Simulation summary

Q: What does r2SCAN with independent particles and HSE06's gap, at long wavelengths give for Rb2W2O7 (rubidium ditungstate) (No. 14)?
A: The long-wave birefringence by independent particles is 0.073 and the long-wave refractive index by independent particles is 1.99.